Pd by GGA-PBE → B<sub>0</sub> 166 GPa [experiment: bulk modulus = 184 GPa (fcc)]
ordered Zr<sub>0.5</sub>Ti<sub>0.5</sub>Si [Pmn2<sub>1</sub>, no. 31] by MACE-MPA-0 (machine-learned potential) → B<sub>0</sub> 147 GPa
AgCuF<sub>4</sub> [P2<sub>1</sub>/c, no. 14] by PET-MAD-S 1.6+D3(BJ) (machine-learned potential) → B<sub>0</sub> 33 GPa
Sr<sub>6</sub>SiGeO<sub>2</sub> [Imm2, no. 44] by MACE-MPA-0+D3(BJ) (machine-learned potential) → B<sub>0</sub> 56 GPa
Ta3Nb3PN5 [C2] by PET-OMat-S (machine-learned potential) → B<sub>0</sub> 285 GPa
Hg8SeSTe6 [Amm2] by Stillinger-Weber (force field) → B<sub>0</sub> 46 GPa
ScBS<sub>3</sub> [R-3c, no. 167] by MACE-MPA-0 (machine-learned potential) → B<sub>0</sub> 75 GPa
Te<sub>3</sub>Se<sub>5</sub> [Pm-3m, no. 221] by PET-OMAD-S (machine-learned potential) → B<sub>0</sub> 70 GPa
Cs<sub>2</sub>MgZnF<sub>6</sub> [Fm-3m, no. 225] by PET-MAD-S 1.6 (machine-learned potential) → B<sub>0</sub> 74 GPa
SrPbNb<sub>2</sub>O<sub>6</sub> [Fm-3m, no. 225] by r2SCAN meta-GGA → B<sub>0</sub> 193 GPa
In3GaTeSe3 [P3m1] by MACE-MPA-0+D3(BJ) (machine-learned potential) → B<sub>0</sub> 28 GPa
SnSi3 [P3m1] by r2SCAN meta-GGA → B<sub>0</sub> 77 GPa
CoPd<sub>2</sub>Ni [Cmmm, no. 65] by EAM (force field) → B<sub>0</sub> 174 GPa
EuGeN<sub>2</sub> [P3m1, no. 156] by PET-OMat-S (machine-learned potential) → B<sub>0</sub> 83 GPa
InAlS<sub>3</sub> [R3c, no. 161] by PET-OMat-S (machine-learned potential) → B<sub>0</sub> 80 GPa
SnSi<sub>5</sub>Ge<sub>6</sub> [P-4m2, no. 115] by GFN1-xTB (tight binding) → B<sub>0</sub> 74 GPa
W<sub>2</sub>Mo<sub>2</sub>Te<sub>5</sub>Se<sub>3</sub> [Cm, no. 8] by PET-OMAD-S+D3(BJ) (machine-learned potential) → B<sub>0</sub> 68 GPa
YInSc<sub>4</sub>N<sub>6</sub> [Cmmm, no. 65] by PET-MAD-S 1.6 (machine-learned potential) → B<sub>0</sub> 181 GPa
ZnCdSn<sub>2</sub>O<sub>6</sub> [R3, no. 146] by r2SCAN meta-GGA → B<sub>0</sub> 155 GPa
ordered In<sub>0.4</sub>Ga<sub>0.6</sub>As [C2, no. 5] by PET-OMat-S (machine-learned potential) → B<sub>0</sub> 54 GPa
ordered Si<sub>0.5</sub>Sn<sub>0.125</sub>Ge<sub>0.375</sub> [Fmm2, no. 42] by GGA-PBE → B<sub>0</sub> 68 GPa
Sn3GeS4Se4 [P3m1] by PET-OMat-S+D3(BJ) (machine-learned potential) → B<sub>0</sub> 36 GPa
ordered AlP<sub>0.5</sub>As<sub>0.5</sub> [Pmn2<sub>1</sub>, no. 31] by PET-OMAD-S (machine-learned potential) → B<sub>0</sub> 75 GPa
Sn<sub>3</sub>GeS<sub>5</sub>Se<sub>3</sub> [P1, no. 1] by SevenNet-l3i5 (machine-learned potential) → B<sub>0</sub> 33 GPa